HISS run on N_O point defect close to the interface of amorphous SiO2 on amorphous InGaZnO4, 3.0 Å into the amorphous InGaZnO4 from interface 1 (remark: one site in one model; a metastable level in HSE06; the glass itself may hold the carrier; includes a wider rearrangement of the stack; an unsure charge correction; its depth differs with its charge; the same calculation in HSE06 missed its lab check) finished: trap energy E_T − E_V for the +4/+3 transition, with respect to the a-InGaZnO4 valence band = 3.29 eV, trap energy E_T − E_V for the +3/+2 transition, with respect to the a-InGaZnO4 valence band = 3.05 eV